Calculated properties

At the optB88-vdW level, PtTe in #194 shows a wavenumber of the lowest-lying optical phonon at the Brillouin zone centre (negative if imaginary) of 44.84 1/cm.